DFT results

Formula	System	Functional	Nearest-neighbour Mg–Mo spacing (minimum) [angstrom]	QTAIM (Bader) atomic charge of the Mg solute [e]	Additional expansion perpendicular to the boundary plane vs. the clean boundary [angstrom]
Mg at the symmetric Σ9 (221)[1-10] tilt GB in Mo (bcc)	replacing Mo, 3.36 solute atoms per nm²	DFT (r2SCAN)	2.81	1.56	0.09